{"formula": "interstitial H near the interface of amorphous Al2O3 on ZnO(11-20)", "case": "host a-Al2O3, depth from interface 2: 4.2 Å, bonded neighbors: 1 O at q = +1, 1 Al at q = -1", "xc": "hybrid DFT (HSE06)", "remark": "one site in one model; shallow levels aren't counted; includes a wider rearrangement of the stack", "stable charge across the gap of ZnO [e]": 1}